Computed values

V₂PbO₇ (space group No. 205) | a search for other structures (r2SCAN, from learned potentials' guesses) | energy of the lowest competing structure found in a search relative to this crystal: -52 meV per atom
Si2TeO7 (space group Pa-3) | a search for other structures (r2SCAN, from learned potentials' guesses) | energy of the lowest competing structure found in a search relative to this crystal: -34 meV per atom